Crystal	Theory	Remark	Result	expt.
NiTiO₃(10-11) with an InTaO₄(010) overlayer	r2SCAN+rVV10	-	work of separation 1.27 J/m²; shortest distance across 2.04 Å; interface dipole -0.113 eV	-
AlP(110)/AgAlS₂(101) interface	r2SCAN+rVV10 with HSE06 band edges	-	valence offset (film less substrate) 0.451 eV; conduction offset (film less substrate) -0.475 eV	-
cubic ZnS(110) with a Bi₂Te₂S(0001) overlayer	r2SCAN+rVV10	-	work of separation 0.256 J/m²; shortest distance across 3.26 Å; interface dipole -0.356 eV	-
Si₂N₂O(100) with a Zn₂PN₃(100) overlayer, coincidence cell 2	r2SCAN+rVV10	-	work of separation 1.22 J/m²; shortest distance across 1.82 Å; interface dipole -0.825 eV	-
ThSe₂(101) with a Lu₂SiO₅(20-1) overlayer	r2SCAN+rVV10	-	work of separation 0.806 J/m²; shortest distance across 2.19 Å; interface dipole -0.932 eV	-
Ge/Si heterostructure, (110) orientation, at the in-plane lattice constant of Si₀.₁₂₅Ge₀.₈₇₅	HSE06 + spin-orbit coupling	-	electron barrier from the first layer into the second -0.430 eV; hole barrier from the first layer into the second 0.633 eV; computed first layer's gap 0.676 eV; computed second layer's gap 0.878 eV	the interface of Si with Ge: conduction band offset 0.23 eV (in size, 298 K, n-Ge on p-Si heterojunction, capacitance-voltage), valence band offset 0.21 eV (in size, capacitance-voltage)
NiSi(011) with an As(0001) overlayer	r2SCAN+rVV10	-	work of separation 1.08 J/m²; shortest distance across 2.28 Å; contact potential -0.233 eV	-
Fd-3m LuIr2(111) on P63/mmc MoS2(0001)	r2SCAN+rVV10 with HSE06 band edges	this method failed a lab check: a barrier's change between two metals on one substrate	electron barrier 0.495 eV; hole barrier 0.951 eV	-